clean (0001) surface of ruthenium, reaction CCTBA → Co2(CO)6* + C6H10* (CCTBA = dicobalt hexacarbonyl tert-butylacetylene), lateral cell area 1.01 nm², under 10 Pa of gas by transition-state theory on r2SCAN+rVV10 (remark: this method missed its lab check on sticking probabilities; a higher saddle may lie on the way; crowded by its periodic images; the adsorbed molecule has a nearly broken bond; the saddle covers only part of the step; the saddle may be that of another motion; with estimated vibrations) → log10 of the prefactor of the reaction from the adsorbed state in s⁻¹ at 250 °C 12.9, log10 of the rate constant from the adsorbed state in s⁻¹ at 250 °C 8.0
hydroxylated monoclinic ZrO2(-111), with 4.5 bridging OH per nm², carrying the product of O-H* + Ru(tmm)(CO)3 → O-Ru(CO)3(tmm·H)*, reaction Ru(CO)3(tmm·H)* + H2 → RuH(CO)3* + tmm·H2, lateral cell area 1.33 nm², under 10 Pa of gas by transition-state theory on r2SCAN+rVV10 (remark: not checked against measurements; with estimated vibrations) → log10 of the prefactor of the reaction from the adsorbed state in s⁻¹ at 250 °C 11.3, log10 of the rate constant from the adsorbed state in s⁻¹ at 250 °C 0.2
Cu2O(100) with 5.6 bridging OH per 100 Å² (model for the native oxide on copper), reaction Ru(EtCp)(NC4H4) → Ru(NC4H4)* + EtCp* (Ru(EtCp)(NC4H4) = (ethylcyclopentadienyl)(pyrrolyl)ruthenium), lateral cell area 1.43 nm², under 10 Pa of gas by transition-state theory on r2SCAN+rVV10 (remark: this method missed its lab check on sticking probabilities; with estimated vibrations) → log10 of the prefactor of the reaction from the adsorbed state in s⁻¹ at 250 °C 12.7, log10 of the rate constant from the adsorbed state in s⁻¹ at 250 °C -19.8
a-Si3N4 with 4.3 NH2/nm² and 4.3 NH/nm², reaction [CHO2]* + Hf(NMe2)4 → NMe2* + [CHO2]Hf(NMe2)3 (Hf(NMe2)4 = tetrakis(dimethylamido)hafnium) at a full inhibitor layer of HCOOH (bound by HCOOH + NH2* → CHO2* + NH3; 4.3 per nm²), less one molecule per cell,, lateral cell area 1.16 nm², under 10 Pa of gas by transition-state theory on r2SCAN+rVV10 (remark: not checked against measurements; an unconfirmed saddle; its edge-sharing tetrahedra may be unusually reactive; one patch of a glass that a learned potential made; the slab has a lower form; with estimated vibrations) → log10 of the prefactor of the reaction from the adsorbed state in s⁻¹ at 250 °C 13.1, log10 of the rate constant from the adsorbed state in s⁻¹ at 250 °C 3.0